Computed values

Formula	Space group	Functional	Bulk modulus [GPa]
BiGa2Rh4V4Sb	I-4, no. 82	DFT-PBEsol	163